Computed values

When rhombohedral SrSn2Bi2 (#166) is calculated with DFT-r2SCAN, the total magnetic moment per atom is 0.0 Bohr magnetons per atom.
We ran DFT-r2SCAN on orthorhombic Pd2GeAs (#31) and found that its total magnetic moment per atom is 0.0 Bohr magnetons per atom.
We ran DFT-r2SCAN on rhombohedral Tl6WO12 (#148) and found that its atomic volume is 14 A^3/atom.
When tetragonal BaPdF4 (#140) is calculated with r²SCAN+rVV10, the formation energy is -2.8 eV atom⁻¹.